1. tetragonal Y<sub>2</sub>BeB<sub>2</sub>O<sub>7</sub> (P-42<sub>1</sub>m): r²SCAN magnetic moment 0.00 μB per atom
2. monoclinic KNbO<sub>2</sub> (Cm): r²SCAN magnetic moment 0.00 μB per atom
3. Tl2Zn3S4 (Ibam): r²SCAN magnetic moment 0.00 μB per atom
4. rhombohedral TiMo<sub>3</sub>C<sub>4</sub> (R3m): r²SCAN magnetic moment 0.00 μB per atom
5. tetragonal scheelite bismuth orthovanadate: HSE06 magnetic moment 0.00 μB per atom
6. CsLa3SnTe3 (R3m): r²SCAN magnetic moment 0.00 μB per atom
7. monoclinic YMgAlGeO<sub>6</sub> (C2/c): r²SCAN magnetic moment 0.00 μB per atom
8. In7Ga16SbN24 (Pm): HSE06 magnetic moment 0.00 μB per atom